First-principles data

La2Fe2GeSi in No. 99, neutral Fe monovacancy (V_Fe), 24-atom supercell; MS-B86bl; electronic density of states near the Fermi level (within about 0.4 eV): 0.827 states/eV per atom
Co4NiCu in R3; hybrid DFT (HSE06) (remark: doubtful: the cells may be in different spin or electronic states, so their differences needn't come from the stated change); electronic density of states near the Fermi level (within about 0.4 eV): 0.320 states/eV per atom; spin polarization around the Fermi energy: -31.57 %; largest atomic spin magnetic moment: 2.111 Bohr magnetons